DFT results

Compound & Case & Functional & Remark & Position of the 0/-1 charge transition level relative to the valence-band maximum of 4H-SiC [eV] \\
\hline
a regular C-C bond near the interface of SiO2 on the polar faces of 4H-SiC (model 4) & 1.1 Å into the 4H-SiC from interface 1, the Si face, (0001), of 4H-SiC against SiO2 & r²SCAN & one site in one model; one charge is only metastable; the same calculation in HSE06 missed its lab check & 3.75 \\